Calculated properties

We ran HSE06 on r²SCAN geometries on an O atom (bonded to 3 In and 1 Zn; 3.63 Å from the defect) at interstitial H (charge +1; as a hydroxyl; nearest metals Ga at 2.5 Å, In at 2.5 Å, Ga at 2.8 Å, Zn at 2.9 Å and In at 2.9 Å) in a-InGaZnO (In:Ga:Zn = 2:1:3) (remark: such values missed their lab check; a learned potential made the glass) and found that its electric quadrupole coupling constant C_Q of the O-17 nucleus is 4.44 MHz. We ran LDA on wurtzite AlN with Sr on 12.5% of the cation sites and Hf on 12.5% of the cation sites (stress-free, one quasi-random Al36Sr6Hf6N48 cell) and found that its ε⊥^S (static, E ⊥ c) is 10.36 and its static relative permittivity εr along c at constant strain is 12.13. When the reaction In* + 3 F* + 2 PEt3(g) → In vacancy + InF3(PEt3)2(g) at a top In atom (originally bonded to 3 O and 3 F) on fluorine-terminated bixbyite-type In2O3(111) with a F surface density of 3.4 nm⁻² (1.78 nm² cell) is calculated with ωB97M-V//r²SCAN+rVV10 (remark: not checked against measurements), the energy change of the overall reaction per etched atom is 3.74 eV. When the reaction (Cp)* → CHCHCHCHCH* on Al-terminated Ni2Al3(10-11) is calculated with rev-vdW-DF2 (remark: this method missed its lab check), the forward activation barrier from the adsorbed reactant is 1.62 eV. We ran G0W0@ωB97X-D3(BJ)//ωB97X-D3(BJ) on gaseous GaMe2(NiPr2) (name: (diisopropylamido)dimethylgallium) (remark: not checked against measurements) and found that its electron binding energy of occupied level 20, numbered downward from the highest with degenerate levels taken together is 25.1 eV, its electron binding energy of occupied level 21, numbered downward from the highest with degenerate levels taken together is 25.2 eV and its electron binding energy of occupied level 22, numbered downward from the highest with degenerate levels taken together is 27.3 eV. We ran rev-vdW-DF2//r²SCAN+rVV10 on the etch step *RuO + *F → RuOF(g) (the Ru is an adatom, and takes F from the terrace) on Ru(10-10) with 4.4 F/nm² on the terrace (0.92 nm² cell) (remark: not checked against measurements; its electronic state is in doubt; r2SCAN+rVV10's magnetism here may be an artefact; the saddle may be that of another motion) and found that its energy barrier is 0.11 eV and its activation energy of the reverse reaction, measured from the adsorbed products is 0.03 eV. We ran optB88-vdW//rev-vdW-DF2 on CH3CH(CH)N* on Co/Si-terminated CoSi2(110) (remark: the same calculation in rev-vdW-DF2 missed its lab check) and found that its formation energy relative to CH4(g), NH3(g) and H2(g) is 1.87 eV. When MgZnO2 (Pmc21) with Ga on 6.25% of the Zn sites (1.3×10²¹ cm⁻³) (ordered alloy, periodic array of neutral dopants, at the undoped r2SCAN lattice, no spin-orbit coupling) is calculated with r2SCAN (remark: the same calculation in HSE06 missed its lab check), the optical band gap widening of the undoped host with the same number of electrons in the rigid-band model is 1.109 eV, the rigid-band conductivity effective mass of the pure host at the same free-electron density is 0.506 m_e and the unscreened plasma frequency ħω_p (rigid-band model of the undoped host, same electron density) is 1.90 eV. We ran r2SCAN on an O atom (bonded to 2 In and 2 Zn; 3.06 Å from the defect) at interstitial H (charge -1; as a hydroxyl; nearest metals Zn at 2.3 Å, Zn at 2.6 Å, In at 2.7 Å, In at 2.9 Å and In at 2.9 Å) in a-InGaZnO (In:Ga:Zn = 5:1:6) (remark: not checked against measurements; a learned potential made the glass; it may ionize in a larger cell; metals trap two of the electrons, and in HSE06 such forms are almost never as stable as charge +1; includes a lasting rearrangement of the glass; without the cell's charged background, about 0.2 eV higher per unit of positive charge; with the core hole its sign may differ) and found that its initial-state ΔBE(O 1s) vs. the O mean in the defect-free film is -0.20 eV and its defect-induced initial-state shift in the O 1s binding energy of the same atom is -0.05 eV. When a vacancy of Ge in rutile GeO2 (P42/mnm) (net spin 2 μB at charge -2 and 1 μB at charge -3) is calculated with HISS, the ΔQ (-2/-3) is 2.38 amu^½ Å and the maximum displacement of any atom between the q = -2 and q = -3 geometries is 0.17 Å. When a defect pair of carbon replacing oxygen and niobium replacing hafnium in monoclinic HfO2 (in its lowest form at each charge) is calculated with HSE06 (remark: the supercell may bias an open shell's anisotropy; not checked against measurements), the (-1/-2) charge transition level above the VBM at -1.5% hydrostatic volume change is 5.060 eV, the (-1/-2) charge transition level above the VBM at +1.5% hydrostatic volume change is 4.907 eV, the (-1/-2) charge transition level above the VBM at -2% biaxial strain in the (001) plane is 5.183 eV, the (-1/-2) charge transition level above the VBM at +2% biaxial strain in the (001) plane is 4.810 eV, the Fermi level above EV at which the stable charge state changes between -1 and -2, at -1% strain under uniaxial stress along [100] is 5.039 eV and the Fermi level above EV at which the stable charge state changes between -1 and -2, at +1% strain under uniaxial stress along [100] is 4.909 eV. When the Ti→Ni substitution at the coincident-site-lattice interface of C54 TiSi2(001) and cubic 3C-SiC(111) (Si-terminated) (most stable site, one solute atom per 0.59 nm², matched at 3:7 surface cells, rotated by 10.7°, SiC strained by 1.6% and 1%, with a the shortest axis and c the longest) is calculated with r2SCAN (remark: an idealized interface, with no sites tried inside the SiC), the r_min(Ni–Si) measured from the solute is 2.27 Å, the r_min(Ni–Ti) measured from the solute is 2.94 Å, the Bader charge on the Ni solute atom is -0.48 e and the V_Voronoi of the Ni solute is 13.5 Å³. We ran r²SCAN+rVV10 on the non-polar Pbcn phase of HfO2 with 3.12% of the cations replaced by Ba and 3.12% by W (stress-free, one quasi-random Hf30BaWO64 cell) (remark: not checked against measurements) and found that its smallest pseudocubic lattice constant is 4.921 Å, its intermediate edge length of the pseudocubic cell is 5.214 Å and its max(apc, bpc, cpc) is 5.714 Å. When an O atom (bonded to 3 In at 2.03 to 2.11 Å) in a-In-Ga-O (cation ratio In:Ga = 2:1) (defect-free, quenched sample 4) is calculated with r²SCAN with semicore states (remark: such values missed their lab check; a learned potential made the glass), the electric quadrupole coupling constant C_Q of the O-17 nucleus is 4.47 MHz. We ran HSE06-D3(BJ)//r²SCAN+rVV10 on the reaction H2(g) + Cl* → H* + HCl(g) (exchange with a surface group; the molecule's H atom bonds to the surface group's Cl atom, and the rest of the molecule stays on the surface) at a surface Ga atom on otherwise clean GaP(001) with the 2×4 mixed-dimer reconstruction (a neighbouring P bears H, 2.36 nm² cell) (remark: its k-points omit Γ, so the gap may be too wide) and found that its computed energy gap of the unreacted thin slab including surface states is 1.94 eV, its E_HOMO (slab, vs. vacuum, before reaction) is -5.41 eV, its slab LUMO energy relative to vacuum before the reaction step is -3.47 eV, its computed thin-slab band gap with surface states for the product surface after any gaseous product has desorbed is 1.93 eV, its vacuum-referenced highest occupied level of the reacted slab once any volatile product has desorbed is -5.09 eV and its lowest unoccupied eigenvalue of the final-state slab (E_vac = 0, any gas-phase product removed) is -3.16 eV. When a defect pair of zirconium replacing yttrium and an oxygen self-interstitial in cubic Y2O3 (charge 0, spin 1/2, on the Y site with 6 O at a mean 2.28 Å, about C1 symmetry, nucleus: Y with 7 O at 2.23 to 2.52 Å, 2.52 Å from the atom with the most spin) is calculated with PBEsol on HSE06 geometries (remark: this charge is never the stable one), the Voronoi spin population of the atom is 0.006 electrons.